According to r2SCAN+rVV10, the (110) RbKMnF₆ surface (F4̄3m) (11.8 Å film) has a maximum spin magnetic moment on a single atom of 2.563 μ_B.